We ran r2SCAN+rVV10 on HCl/m-HfO2(-111) at a coverage of 10.7 HCl per nm², starting from the clean surface (lateral cell area of 1.31 nm²) (remark: a rebuilt layer, which a real surface needn't reach; from a provisional projection) and found that its mean H-O ICOHP (added H bonded to 1 O) is -8.75 eV and its mean H-O bond order ICOBI (added H bonded to 1 O) is 0.70.